DFT results

r2SCAN+rVV10 predicts that the reaction Al-O + HBr → Al-Br + H-O of one molecule with one Al-O bond in amorphous phase of Al₃O₃N (at one 1.84 Å bond picked as typical, with the attacked Al bonded to 4 O and 1 N, and the leaving O to 3 Al at angles of 95° and 122° to the bond, with the molecule beside it, before it reacts) (remark: a learned potential made the glass; other bonds change too) has an Al···O separation of the attacked centre and the leaving atom of 1.85 Å, an internuclear distance r between the attacked aluminum and the bromine of the attacking molecule of 2.94 Å, a distance of the transferred hydrogen atom from the molecule's bromine atom of 1.49 Å and a distance between the leaving-group oxygen and the transferring hydrogen of 2.65 Å.